First-principles data

Sc$_{2}$ZnGa, thin (110)-oriented layer, ca. 9 Å thick
functional: DFT-PBEsol
density of states within about 0.2 eV of the Fermi level: 0.914 states/eV per atom

CaZrCu$_{2}$ [P4/mmm], neutral Cu monovacancy (V$_{\mathrm{Cu}}$), 32-atom cell, μ$_{i}$ = μ$_{i}$(pure element)
functional: r2SCAN+SOC
remark: doubtful: it includes the strain energy of another functional's geometry
defect formation energy: 0.96 eV

BaMgAu$_{2}$ [R$\bar{3}$m], (10$\bar{1}$0) slab, t$_{film}$ = 8.1 Å
functional: DFT-PBEsol
surface energy: 0.85 J/m²

Li$_{3}$AlGa$_{2}$S$_{6}$ [Cm]
functional: DFT-PBEsol
energy of formation: -1.02 eV per atom

Ir2NiRu5Cu4 [Cm]
functional: DFT-HSE06
energy of formation: 0.20 eV per atom

Ga$_{6}$AlP$_{5}$As$_{2}$ [P1], Cd atom occupying a Ga lattice site (Cd$_{\mathrm{Ga}}$) (site 5 of 6), sublattice concentration 1/12
functional: AM05
calculated widest gap near the Fermi level: 1.296 eV
calculated gap between filled and empty levels: 0.000 eV

Ni3Sn2Sb2 [P1], neutral Ni-on-Sb antisite (5-fold site), 35-atom cell, from the pure elements
functional: DFT-r2SCAN
defect formation energy: 0.90 eV

SrZnSi [P6$_{3}$/mmc], (11$\bar{2}$0) slab, t$_{film}$ = 6.4 Å
functional: DFT-PBEsol
work function: 3.74 eV

Zr$_{4}$Pd$_{3}$PtIn$_{8}$ [I4/mmm]
functional: r2SCAN+SOC
remark: doubtful: it includes the strain energy of another functional's geometry
energy of mixing from ZrPdIn2 and ZrPtIn2 in the P4/mmm structure: -3.232 meV/atom

BaLaPd$_{2}$Sb$_{2}$ [P$\bar{3}$m1]
functional: MACE-MPA-0 (machine-learned potential)
energy of formation: -1.05 eV per atom

Nb$_{2}$Ru$_{2}$Au [P4/mbm], Cu atom occupying an Au lattice site (Cu$_{\mathrm{Au}}$), sublattice concentration 1/6
functional: DFT-PBEsol
substitution energy: 0.89 eV

Hf3ZrO8 [Amm2], neutral O vacancy (site 5 of 6), 24-atom cell
functional: DFT (LDA)
calculated widest gap near the Fermi level: 2.805 eV
calculated gap between filled and empty levels: 1.176 eV

LiNbO3-type MgTiO3 [R3c], Ta substituting for Ti, 1 in 8
functional: DFT-r2SCAN
calculated widest gap near the Fermi level: 3.822 eV
calculated gap between filled and empty levels: 0.000 eV
measured: undoped MgTiO3 (geikielite, R-3): band gap = 3.7 eV

ordered GaTe$_{0.25}$S$_{0.75}$ [Cm], 2D form, 2L
functional: DFT (LDA)
remark: doubtful
electron affinity: 3.85 eV

La2HFCl4 [C2/m]
functional: PBEsol+D3(BJ)
remark: doubtful: it includes the strain energy of another functional's geometry
energy of formation: -2.62 eV per atom

Mg$_{2}$ZrTiO$_{6}$ [P4mm], Ta atom occupying a Ti lattice site (Ta$_{\mathrm{Ti}}$), sublattice concentration 1/4
functional: DFT-HSE06
remark: doubtful: the run may have ended in a false, metastable or unconverged electronic or spin state
calculated widest gap near the Fermi level: 4.283 eV
net spin moment of the cell: 0.500 μB
largest spin moment on one atom: 0.313 μB

LaPd$_{6}$Cu$_{6}$ [C2/m], neutral Pd monovacancy (V$_{\mathrm{Pd}}$) (site 1 of 3), supercell of 26 atoms
functional: DFT-PBEsol
density of states within about 0.4 eV of the Fermi level: 0.355 states/eV per atom

Nb₅WCN₅ [Cm], neutral nitrogen vacancy (site 3 of 5), 36-atom cell, from the pure elements
functional: r2SCAN+D3(BJ)
defect formation energy: 3.30 eV

BaNiGe [Pnma], Si atom occupying a Ge lattice site (Si$_{\mathrm{Ge}}$), sublattice concentration 1/8
functional: DFT-r2SCAN
density of states within about 0.4 eV of the Fermi level: 0.567 states/eV per atom

SnZnSeTe, neutral Zn monovacancy (V$_{\mathrm{Zn}}$) in a sheet, supercell of 36 atoms
functional: DFT-r2SCAN
remark: doubtful
electron affinity: 6.12 eV

Nb$_{2}$MoCrN$_{4}$ [C2/m], neutral Cr antisite on the Nb site (Cr$_{\mathrm{Nb}}$), supercell of 32 atoms
functional: PBEsol+DMFT
largest lasting moment of a d shell in the paramagnet: 2.673 μB
largest instantaneous moment of a d shell: 2.955 μB

KAgZrF$_{6}$ [P312], neutral interstitial Ag (Ag$_{\mathrm{i}}$), supercell of 27 atoms
functional: DFT-PBEsol
calculated gap between filled and empty levels: 0.030 eV

Ga$_{5}$AlP$_{6}$ [P$\bar{4}$m2]
functional: DFT-HSE06
calculated widest gap near the Fermi level: 2.248 eV
calculated gap between filled and empty levels: 2.248 eV

VSn [I4/mmm]
functional: DFT-HSE06
calculated band gap: 0.00 eV